Calculated properties

Sc2PdSi3 (scandium palladium silicide) [#59] was studied in r2SCAN, with a core hole, where its mean Pd 3d5/2 binding energy with a core hole equals 337.52 eV and its range of the Pd 3d5/2 binding energies over the sites equals 0.00 eV.